Computed values

monoclinic S4SeTeZn6 in Cm by PET-OMAD-S+D3(BJ) (machine-learned potential) => G_VRH 30.19 GPa, isotropic Young's modulus in the Voigt–Reuss–Hill (VRH) scheme 79.70 GPa, Poisson's ratio ν_H in the Hill approximation 0.320, longitudinal wave velocity of the polycrystalline aggregate 4.802 km s⁻¹, polycrystalline shear wave velocity 2.471 km s⁻¹, Debye temperature Θ_D from the average sound velocity 301.8 K
VNb3 in Fm-3m, on the lattice of TiNb3 by TPSS => D(E) averaged from about 0.2 eV below to about 0.2 eV above E_F 1.663 states/eV per atom, average Fermi velocity 4.249 10⁵ m/s
Ge2Si3C3 in P3m1, +3% shear strain between [11-20] and [1-100] by AM05 => D(E) averaged from about 0.2 eV below to about 0.2 eV above E_F 0.312 states/eV per atom, strain-induced change in total energy -4.025 meV atom⁻¹, shearing stress (τ) 2.858 GPa
D022 Ni3V, +0.8% uniaxial deformation along [001] by LAK => D(E) averaged from about 0.2 eV below to about 0.2 eV above E_F 0.604 states/eV per atom, average Fermi velocity 2.959 10⁵ m/s
tetragonal Al2AsSb in P-4m2, (001) biaxial strain, ε = -2.4% by rSCAN => cell volume per atom 25.4 Å³/atom
tetragonal Al3Fe2Mn in P4/mmm, at 8 GPa by HLE17 => net spin moment 1.09 μ_B/atom
tetragonal CoCuSn4 in P4/mmm by PBEsol => min. optical phonon freq. at Γ (imag. as negative) 64.55 cm⁻¹, ρ_ph(300 K) in the ab plane 15.84 μΩ cm, phonon-limited resistivity along the c axis at room temperature 12.99 μΩ cm, electron-phonon coupling strength λ 0.291, electron mean free path (EMFP) at room temperature 10.38 nm
rhombohedral H6IrY in R-3m by RPA@r2SCAN => formation enthalpy -0.42 eV/atom
triclinic Se3SiTl2 in P-1 by PBEsol (remark: without LO-TO splitting) => top zone-centre optical mode 444 cm⁻¹
tetragonal BCaNi3 in P4mm by HSE06 (remark: without LO-TO splitting) => top zone-centre optical mode 494 cm⁻¹
Zr2Ru in I4/mmm by PBEsol => B_0 150 GPa
hexagonal IrRh2Zn3Zr3 in P-62m by PBEsol (remark: doubtful) => ρ_ph(300 K) in the ab plane 133.3 μΩ cm, phonon-limited resistivity along the c axis at room temperature 128.8 μΩ cm, electron-phonon coupling strength λ 1.255, electron mean free path (EMFP) at room temperature 1.280 nm